monoclinic RbMgAuTe2 (rubidium magnesium gold telluride) in #12, neutral Rb monovacancy, relative to the pure elements, supercell of 30 atoms; MACE-MPA-0 (machine-learned potential); E_form 1.82 eV